Calculated properties

With transition-state theory on HSE06-D3(BJ)//r²SCAN+rVV10, we obtain for the reaction O-H* + Si(OMe)4 → O-Si(OMe)3* + MeOH (first ligand exchange) on α-cristobalite SiO2(101) with 4.9 single silanols per nm² (1.63 nm² cell) (remark: r2SCAN+rVV10 missed its lab check on barriers; a higher saddle may lie on the way) a log10(k_f/s⁻¹) at 100 °C starting from the adsorbed pre-reaction complex of -2.8, a log10(k_f/s⁻¹) at 200 °C starting from the adsorbed pre-reaction complex of 0.2, a log10(k_f/s⁻¹) at 300 °C starting from the adsorbed pre-reaction complex of 2.2 and a log10(k_f/s⁻¹) at 400 °C starting from the adsorbed pre-reaction complex of 3.6. Calculations on the reaction N-H* + N-Al(NH2)2* → (N)2Al(NH2)* + NH3 (condensation; following N-H* + AlMe3 → N-AlMe2* + CH4 and then N-AlMe2* + NH3 → N-AlMe(NH2)* + CH4 and then N-AlMe(NH2)* + NH3 → N-Al(NH2)2* + CH4; the grafted Al is bonded to one N and two NH2 of the surface) on β-Si₃N₄(0001) surface with 6.0 NH₂/nm² and 6.0 NH/nm² (cell area 1.50 nm²) with transition-state theory on HSE06-D3(BJ)//r²SCAN+rVV10 (remark: not checked against measurements; the products lie above the transition state) yield a base-10 logarithm of the rate constant in s⁻¹ for crossing the activation barrier at 100 °C of 6.4, a base-10 logarithm of the rate constant in s⁻¹ for crossing the activation barrier at 200 °C of 7.8, a base-10 logarithm of the rate constant in s⁻¹ for crossing the activation barrier at 300 °C of 8.7 and a base-10 logarithm of the rate constant in s⁻¹ for crossing the activation barrier at 400 °C of 9.4.